Calculated properties

| formula | system | functional | remark | stable charge state at the VBM of In₀.₅Ga₀.₅As [e] | stable charge state for the Fermi level at the In₀.₅Ga₀.₅As conduction band minimum [e] |
|---|---|---|---|---|---|
| near-interface V_Ga at the Al₂O₃/In₀.₅Ga₀.₅As(001) interface, As-terminated | d = 2.4 Å from interface 1 on the In₀.₅Ga₀.₅As side, upper In₀.₅Ga₀.₅As (001) face with As termination contacting Al₂O₃, 4×As coordination | TASK | one site in one model; shallow levels aren't counted; the defect moves or rebonds away from this site; includes a wider rearrangement of the stack | 1 | -3 |